Computed values

Compound & Case & Method & Remark & Result \\
\hline
CH$_3$CH$_2$CH_ads on molybdenum (321) & - & optB88-vdW//rev-vdW-DF2 & the same calculation in rev-vdW-DF2 missed its lab check & formation energy (against CH4(g) and H2(g)) 1.43 eV \\
CHCHCHCCCHO_ads on ruthenium (10-11) & - & rev-vdW-DF2 & this method missed its lab check & formation energy (against CH4(g), H2O(g) and H2(g)) 4.76 eV \\
F interstitial defect in amorphous InGaZnO$_4$, cooling rate = 3 K/ps & site where it relaxes to a fluoride ion in the -1 charge state, F coordinated to Ga (1.99 Å) and In (2.19 Å), Fermi level at the CBM, relative to ½F$_2$ & r2SCAN & a learned potential made the glass; not checked against measurements; one site in one model & formation energy (charge -1) -3.55 eV \\